DFT results

According to DD-PBE0 on HSE06 geometries, La on Zr's site next to Si on Zr's site in monoclinic ZrO2 (P21/c) (charge 0, spin 1/2, about C1 symmetry) (remark: a lower, rearranged state exists) has a total spin population on the La atoms of 0.01 electrons, a total spin population on the O atoms of 1.02 electrons, a total spin population on the Si atoms of 0.00 electrons and a total spin population on the Zr atoms of -0.02 electrons. At the HSE06 hybrid DFT level, nickel at the lanthanum position in A-La₂O₃ (charge +1, spin 2, about Cs symmetry) (remark: a lower, rearranged state exists) shows a total spin population on the La atoms of 0.01 electrons, a total spin population on the Ni atoms of 2.08 electrons and a total spin population on the O atoms of 1.91 electrons.